First-principles data

## PdPt5 in P4/mmm
PBEsol+DMFT results
largest lasting moment of a d shell in the paramagnet: 0.078 μB
largest instantaneous moment of a d shell: 0.751 μB
mass enhancement of the quasiparticles: 1.016

## Mn8FeCoGa2 in P-1
PBEsol+DMFT results
largest lasting moment of a d shell in the paramagnet: 1.588 μB
largest instantaneous moment of a d shell: 2.494 μB
mass enhancement of the quasiparticles: 2.796

## F6MnSr in R-3m
PBEsol+DMFT results
largest lasting moment of a d shell in the paramagnet: 2.943 μB
largest instantaneous moment of a d shell: 3.096 μB

## AlNb6Sb in Pm-3
PBEsol+DMFT results
largest lasting moment of a d shell in the paramagnet: 0.147 μB
largest instantaneous moment of a d shell: 1.741 μB
mass enhancement of the quasiparticles: 1.123

## NbWSSe3 in P3m1, -1.6% biaxial strain in the (0001) plane
PBEsol+DMFT results
largest lasting moment of a d shell in the paramagnet: 0.220 μB
largest instantaneous moment of a d shell: 1.699 μB
mass enhancement of the quasiparticles: 1.129

## Co2Mo in Fd-3m
PBEsol+DMFT results
largest lasting moment of a d shell in the paramagnet: 0.409 μB
largest instantaneous moment of a d shell: 1.816 μB
mass enhancement of the quasiparticles: 1.537

## AuGaTiZn in Pmmm
PBEsol+DMFT results
largest lasting moment of a d shell in the paramagnet: 0.234 μB
largest instantaneous moment of a d shell: 1.700 μB
mass enhancement of the quasiparticles: 1.204

## CoNbTi4 in P4/mmm
PBEsol+DMFT results
largest lasting moment of a d shell in the paramagnet: 0.327 μB
largest instantaneous moment of a d shell: 1.780 μB
mass enhancement of the quasiparticles: 1.273